| Formula | Space group | Case | Method | Remark | Formation energy [eV] |
|---|---|---|---|---|---|
| C3 Si2 | I$\bar{4}$m2, tetragonal | neutral interstitial He atom (He$_{\mathrm{i}}$), C-rich limit, 50-atom supercell | PBEsol+D3 | doubtful: it includes the strain energy of another functional's geometry | 3.06 |
| MgZnO2 | P-4m2 | neutral Mg vacancy, 32-atom cell, from the pure elements | LDA | - | 8.86 |
| Al2 H2 O3 S1 | - | neutral S vacancy (V$_{\mathrm{S}}$) in a sheet, 32 atoms per supercell, pure elements as reference | vdW-DF-C09 | doubtful: it includes the strain energy of another functional's geometry | 0.65 |
| galena (PbS) | - | neutral interstitial O atom (O$_{\mathrm{i}}$), S-rich limit, 32-atom supercell | MACE-MPA-0 (machine-learned potential) | - | -0.72 |
| cubic antiperovskite Na$_3$OCl | - | neutral interstitial Li atom (Li$_{\mathrm{i}}$), 35 atoms per supercell, pure elements as reference | BLYP | doubtful: it includes the strain energy of another functional's geometry | 2.10 |
| Li-Bi compound Li$_3$Bi | P6$_3$/mmc, hexagonal | neutral Li vacancy (V$_{\mathrm{Li}}$) (11-fold site), Li-rich limit, 24-atom supercell | SevenNet-0+D3(BJ) (machine-learned potential) | - | 1.07 |
| Al1 O8 Si2 Ta1 | I$\bar{4}$m2, tetragonal | neutral antisite Al on the Si sublattice (Al$_{\mathrm{Si}}$) (site 2 of 2), 24 atoms per supercell, pure elements as reference | MACE-MPA-0 (machine-learned potential) | - | 1.89 |
| Ge1 S4 Sb2 | R3m, rhombohedral | neutral antisite Sb on the S sublattice (Sb$_{\mathrm{S}}$) (site 1 of 4), 28 atoms per supercell, pure elements as reference | LDA | doubtful: it includes the strain energy of another functional's geometry | 1.18 |
| tin molybdenum sulfide (SnMoS$_4$) | P$\bar{6}$m2, hexagonal | neutral Mo vacancy (V$_{\mathrm{Mo}}$), 24 atoms per supercell, pure elements as reference | LDA | doubtful | 6.11 |
| niobium tin sulfide (NbSnS$_2$) | P6$_3$/mmc, hexagonal | neutral Sn vacancy (V$_{\mathrm{Sn}}$), 32 atoms per supercell, pure elements as reference | PBEsol | doubtful: it includes the strain energy of another functional's geometry | 1.14 |
| ordered Ga$_{0.5}$Al$_{0.5}$N | P3m1, trigonal | neutral N vacancy (V$_{\mathrm{N}}$) (next to 3 Al and 1 Ga), 36 atoms per supercell, pure elements as reference | PET-OMat-S (machine-learned potential) | - | 4.14 |
| Cl6 Cs2 Sb1 | I4$_1$/amd, tetragonal | neutral Cs vacancy (V$_{\mathrm{Cs}}$), 36 atoms per supercell, pure elements as reference | PBEsol+D3 | doubtful: it includes the strain energy of another functional's geometry | 5.36 |
| S1 Se1 Sn1 | Imma, orthorhombic | neutral interstitial Sn (Sn$_{\mathrm{i}}$), 24 atoms per supercell, pure elements as reference | r²SCAN | - | 0.64 |
| Al2 Si1 | P$\bar{3}$m1, trigonal | neutral Si vacancy (V$_{\mathrm{Si}}$), Al-rich limit, 27-atom supercell | LAK | - | 0.12 |
| indium gallium aluminum phosphide (InGaAlP$_3$) | Cm, monoclinic | neutral antisite Al on the P sublattice (Al$_{\mathrm{P}}$) (next to 2 Al, 1 Ga and 1 In), 36 atoms per supercell, pure elements as reference | SevenNet-l3i5 (machine-learned potential) | - | 2.50 |
| ordered Mg$_{0.75}$Cd$_{0.25}$Cu$_2$ | P$\bar{4}$m2, tetragonal | neutral Cu vacancy (V$_{\mathrm{Cu}}$) (site 1 of 2), 24 atoms per supercell, pure elements as reference | r²SCAN | - | 1.07 |